DFT results

formula; space group; functional; remark; average volume per atom [Å^3/atom]
IrCo2Ga3; P4/mmm; HSE06; doubtful; 12.8